DFT results

interstitial H in a non-crystalline In-Si-Zn mixed oxide (In:Si:Zn = 3:1:2 by moles of metal), mean across sites by DD-PBE0 (remark: a learned potential made the glass; not checked against measurements; leaves out levels buried in the valence band, so may be too shallow; some of its traps are shallow in r2SCAN, and may ionise in a larger cell) => filled Kohn-Sham defect level relative to the conduction band minimum, charge -1, as a hydroxyl beside two trapped electrons -1.80 eV